Simulation summary

Q: What does DFT (r2SCAN) give for PdPtCuGa (P4/nmm)?
A: The ρ(300 K) for 8 nm × 8 nm wire from r2SCAN is 18.6 μΩ·cm.

Task: estimate the DFT (r2SCAN) result for BaZnGaPb2 (I4mm).
Answer: ρ(300 K) for 8 nm × 8 nm wire from r2SCAN 25.1 μΩ·cm

Task: estimate the DFT (r2SCAN) result for scandium zirconium nitride (ScZrN2) (P4/mmm).
Answer: ρ(300 K) for 8 nm × 8 nm wire from r2SCAN 19.7 μΩ·cm

Task: estimate the DFT (r2SCAN) result for Pd2CuZn intermetallic (Fm-3m).
Answer: ρ(300 K) for 8 nm × 8 nm wire from r2SCAN 32.2 μΩ·cm